Calculated properties

[r²SCAN] monoclinic Ti₄Ta₉V₅Ge₆C₁₂ in Cm, No. 8: enthalpy of formation = -0.69 eV per atom
[r²SCAN+rVV10] hexagonal BN(0001)/SrZn₂As₂(0001) junction: work of separation = 0.419 J/m^2, shortest interatomic distance across the interface = 2.92 angstrom, dipole potential step across the interface = -0.865 eV
[r²SCAN+rVV10] Sc₂C(0001)/Be(0001) junction: work of separation = 3.44 J/m^2, shortest interatomic distance across the interface = 2.63 angstrom, work function of Sc₂C minus that of Be = -1.35 eV
[r²SCAN+rVV10 with HSE06 band edges] TiNBr/WSeS bilayer (remark: this method failed a lab check: barrier for holes): VBO (WSeS − TiNBr) = 1.04 eV
[r²SCAN] cubic Lu₃InO in Pm3̄m, No. 221: shear elastic modulus = 47 GPa, Young's modulus = 121 GPa
[r²SCAN+rVV10] FeNi₃(110)/ScAl₃(110) junction: work of separation = 3.66 J/m^2, shortest interatomic distance across the interface = 2.25 angstrom, work function of FeNi₃ minus that of ScAl₃ = 0.300 eV
[r²SCAN+rVV10] B2 ScAl, partner: sapphire(0001): W_ad on sapphire(0001) (r²SCAN+rVV10) = 3.24 J/m^2, r2SCAN+rVV10 ratio of work of adhesion on sapphire(0001) to work of cohesion = 0.88
[r²SCAN+rVV10 with HSE06 band edges] R-3m NaLuS2(0001) on R-3m KLuS2(0001): VBO (NaLuS₂ − KLuS₂) = 0.00521 eV, CBO (NaLuS₂ − KLuS₂) = -0.0294 eV
[r²SCAN+rVV10] Zr(0001) on Hf-ended SrHfO₃(010) (orthorhombic perovskite structure) (remark: this method failed a lab check: a work of adhesion's change between two substrates): work of separation = 1.95 J/m^2, min(W_sep, 2γ_metal) = 1.95 J/m^2, Young's contact angle = 90.1 degrees
[r²SCAN+rVV10] Pt(001) on YF₃(001) (β-YF3 structure) (remark: this method failed a lab check: a work of adhesion's change between two substrates): work of separation = 0.720 J/m^2, min(W_sep, 2γ_metal) = 0.718 J/m^2, Young's contact angle = 135 degrees
[r²SCAN+rVV10 with HSE06 band edges] AlF₃(0001) on top of LaCuOSe(101): VBO (AlF₃ − LaCuOSe) = -6.50 eV, CBO (AlF₃ − LaCuOSe) = 1.62 eV
[HSE06 with r²SCAN's spin-orbit shift] BiTeI on SiH: calculated band gap E_g of SiH = 2.91 eV, calculated band gap E_g of BiTeI = 1.17 eV
[r²SCAN+rVV10] Y₂BiO₂(001)/SrTiO₃(100) junction (remark: this method failed a lab check: work of separation): work of separation = 3.01 J/m^2
[r²SCAN] InVO₄-I: magnetic moment = 0.00 μ_B/atom
[derived from HSE06 and from an estimate of the branch point (r²SCAN)] rhombohedral TlPbBiMg₃In₂O₁₂ in R3, No. 146: shifted charge neutrality level (CNL) relative to the CBM = 1.180 eV
[r²SCAN+rVV10] Ni(001) on LiTaO₃(101̄0) (lithium niobate structure): metal–substrate distance = 1.85 angstrom
[r²SCAN+rVV10] rhombohedral LaAlO₃(101̄4)/La₂Zr₂O₇(110) junction: work of separation = 1.03 J/m^2, shortest interatomic distance across the interface = 2.05 angstrom, dipole potential step across the interface = 0.709 eV
[r²SCAN] tetragonal V₂Be in I4/mcm, No. 140: ρ = 5.18 g/cc, cohesion energy = 4.45 eV per atom, DOS at E_F = 0.469 per eV per atom
[r²SCAN+rVV10] MgF₂(110)/ZnSb(001) junction: work of separation = 0.451 J/m^2, shortest interatomic distance across the interface = 2.19 angstrom, dipole potential step across the interface = 0.189 eV
[r²SCAN+rVV10] ZnF₂(100)/AlInP₂(112) [zincblende (110)] junction: work of separation = 1.39 J/m^2, shortest interatomic distance across the interface = 1.81 angstrom, dipole potential step across the interface = -0.402 eV
[r²SCAN+rVV10] Fm-3m VN(100) on I4/mcm CuAl2(101): work of separation = 1.68 J/m^2, shortest interatomic distance across the interface = 1.90 angstrom, work function of VN minus that of CuAl₂ = -1.04 eV
[r²SCAN+rVV10] MgWO₄(010)/MgNb₂O₆(010) junction: work of separation = 1.99 J/m^2, shortest interatomic distance across the interface = 2.07 angstrom, dipole potential step across the interface = -0.961 eV
[r²SCAN+rVV10 with HSE06 band edges] CdCN₂(112̄0) on top of Ba₂MgWO₆(110): VBO (CdCN₂ − Ba₂MgWO₆) = 1.66 eV, CBO (CdCN₂ − Ba₂MgWO₆) = 0.965 eV
[r²SCAN+rVV10] Os(0001) on HfO₂(101) (tetragonal zirconia structure): metal–substrate distance = 2.07 angstrom